DFT results

gas-phase silylation Ni(Me-amd)2 + SiH4 → Ni(Me-amd)(SiH3) + HMe-amd, HMe-amd: N,N'-dimethylacetamidine, Me-amd: N,N'-dimethylacetamidinate
functional: ωB97X-D3(BJ)
r_Ni–Si (new bond in product 1): 2.33 angstrom
Mayer bond index for the Ni-Si bond formed in the first product: 0.98
Ni Hirshfeld charge (first product): 0.28 e
newly formed H–N bond distance in product 2: 1.00 angstrom
H–N Mayer bond order in the second product (new bond): 0.97